DFT results

r2SCAN+rVV10 predicts that a surface Si atom (bonded to 3 Si, and to C of the adsorbate; 1.3 Å below the adsorbate-free surface's top heavy atom) beside reacted CO (inserted into a surface Si-Si bond) on bare Si(111) reconstructed 2×2 with adatoms and rest atoms (coverage 0.65 per nm²) (remark: the real surface's full reconstruction is left out; other products may be lower) has a minimum bond distance r_min(Si–Si) of 2.39 Å, a max. Si-Si bond distance of 2.40 Å and a Si(surface)-C(adsorbate) bond distance of 1.97 Å.